Calculated properties

CdCu2GeSTe3(010) surface (#8) by RPBE -> Ead of H using RPBE 0.58 eV
lanthanum germanide La3Ge5 (#43) by r2SCAN, for its lowest face -> surface energy 0.79 J/m², WF 3.34 eV
magnesium zinc sulfide Mg2ZnS3 (#9), (010) slab, atoms: as cut, against: GaAs by band alignment (HSE06, as a correction to r2SCAN+rVV10) -> ΔEc relative to GaAs (HSE06) 1.81 eV, HSE06 hole injection barrier from GaAs 0.90 eV, HSE06 limiting barrier height for carriers from GaAs 0.90 eV
Ta2NiS4 (P-3m1) by r2SCAN+rVV10 -> density 7.88 g cm⁻³, energy relative to competing phases 66 meV per atom, E_coh 5.89 eV per atom, DOS at the Fermi level 0.18 per eV per atom
magnesium vanadium oxide MgV3O8 (#14) by r2SCAN+U -> density 3.40 g cm⁻³, energy relative to competing phases 3 meV per atom; vs measured: MgV3O8 (orthorhombic): density = 3.42 g/cm³ (calculated from X-ray cell)
lanthanum ruthenium germanide LaRuGe (#129) by r2SCAN+rVV10 -> modulus of rigidity (G) 37 GPa, Young's modulus (Y) 96 GPa
antimony nitride (#36) by r2SCAN+rVV10 -> volume 18.4 Å³/atom
indium titanium nitride In2Ti5N3 (#166), (01-12) slab by r²SCAN -> CO adsorption energy using the regularized-restored SCAN (r²SCAN) functional -1.704 eV
intermetallic YZn2 (#227) by r2SCAN+rVV10 -> modulus of rigidity (G) 47 GPa, Young's modulus (Y) 117 GPa
4Hb-tantalum disulfide by r2SCAN+rVV10 (remark: the magnetic order is undecided) -> largest atomic magnetic moment 0.26 μB, magnetization 0.00 T, abs(P(EF)) 0.00 %
praseodymium manganese germanide PrMnGe (#129) by r²SCAN (remark: 4f moments left out) -> largest atomic magnetic moment 3.93 μB, magnetization 0.00 T, abs(P(EF)) 0.00 %, energy change from FM to the most stable non-FM ordering -172 meV per magnetic atom
NiIr2 (Immm) by BEEF-vdW -> volume 13.5 Å³/atom